formula, symmetry, system, functional, result
Li₂US₃ (lithium uranium sulfide), C2/m, "neutral sulfur self-interstitial, periodic cell with 36 atoms", DFT (r2SCAN), calculated occupied-unoccupied gap 0.069 eV
YScTl₂Te₄ (yttrium scandium thallium telluride), P2/m, "neutral vacant tellurium site (next to 1 Sc, 3 Tl and 2 Y), periodic cell with 32 atoms", revM06, calculated occupied-unoccupied gap 1.904 eV
In2Ga4PSb5, P3m1, -, r²SCAN+D3(BJ), calculated occupied-unoccupied gap 0.000 eV
SrCa₂As₂ (strontium calcium arsenide), P3̄m1, "bismuth-for-calcium substitution, 1 in every 12 substituted", hybrid DFT (HSE06), calculated occupied-unoccupied gap 0.000 eV
zirconium molybdate, P3̄m1, "palladium-for-molybdenum substitution, 16.7% Pd-doped", r²SCAN+D3(BJ), calculated occupied-unoccupied gap 1.199 eV
HfPtGe (hafnium platinum germanide), Pnma, "silicon-for-germanium substitution, 1 in every 8 substituted", hybrid DFT (HSE06), calculated occupied-unoccupied gap 0.000 eV
Ta3S5, P1, -, hybrid DFT (HSE06), calculated occupied-unoccupied gap 0.102 eV
TlSe-type In₀.₅Ga₀.₅Te, -, "palladium-for-indium substitution, 25% Pd-doped", hybrid DFT (HSE06), calculated occupied-unoccupied gap 0.000 eV
rhombohedral barium bismuthate, -, -, vdW-DF-C09, calculated occupied-unoccupied gap 0.165 eV
hexagonal gallium telluride, P6₃/mmc, "magnesium-for-tellurium substitution, 1 in every 16 substituted", r²SCAN+D3(BJ), calculated occupied-unoccupied gap 0.000 eV
In4Ga3As4Sb3, Cm, -, SG4, calculated occupied-unoccupied gap 0.000 eV
Ga₄As₃Bi, C2, -, hybrid DFT (HSE06), calculated occupied-unoccupied gap 0.054 eV
InAl₃B₂P₆, P3m1, "neutral vacant aluminum site (site 2 of 3), periodic cell with 36 atoms", mBEEF, calculated occupied-unoccupied gap 0.000 eV
W2S2SeTe, P3m1, "Po substituting for Te (site 1 of 2), 1 in 8", hybrid DFT (HSE06), calculated occupied-unoccupied gap 0.000 eV
wolframite-type scandium tantalate, -, "bromine-for-oxygen substitution (next to 2 Sc and 1 Ta), 1 in every 16 substituted", CAM-B3LYP, calculated occupied-unoccupied gap 4.747 eV; total spin magnetic moment of the cell 1 μB
alpha-zinc orthovanadate, -, "cobalt-for-vanadium substitution, 1 in every 4 substituted", hybrid DFT (HSE06), calculated occupied-unoccupied gap 1.269 eV; total spin magnetic moment of the cell 4 μB; maximum atom-resolved spin moment 2.571 μB
KH3Cu2P2O8F2, C2/m, -, HISS, calculated occupied-unoccupied gap 5.210 eV; maximum atom-resolved spin moment 0.829 μB
Ru4Al7Sb, P-1, close pair, DFT (r2SCAN), calculated occupied-unoccupied gap 0.000 eV
calcium metavanadate, C2/m, "chromium-for-vanadium substitution, 1 in every 6 substituted", hybrid DFT (HSE06), calculated occupied-unoccupied gap 3.292 eV; total spin magnetic moment of the cell 1 μB; maximum atom-resolved spin moment 0.855 μB
alpha-zinc phosphide, P4₂/nmc, "chlorine-for-phosphorus substitution (site 1 of 3), 1 in every 16 substituted", SG4, calculated occupied-unoccupied gap 0.000 eV
ordered Sn₀.₀₆₂₅Ge₀.₀₆₂₅Si₀.₈₇₅, P1, -, DFT (r2SCAN), calculated occupied-unoccupied gap 0.000 eV
Ca₄Sn₃GeN₈, R3̄m, "neutral vacant calcium site (site 1 of 2), periodic cell with 32 atoms", B3LYP, calculated occupied-unoccupied gap 0.000 eV; total spin magnetic moment of the cell 2 μB; maximum atom-resolved spin moment 0.176 μB
Ag5F3Br2, C2/m, "neutral Ag vacancy (10-fold site), 30-atom cell", DFT (LDA), calculated occupied-unoccupied gap 0.000 eV
tantalum diarsenide, C2/m, "neutral vacant arsenic site (6-fold site), periodic cell with 36 atoms", hybrid DFT (HSE06), calculated occupied-unoccupied gap 0.000 eV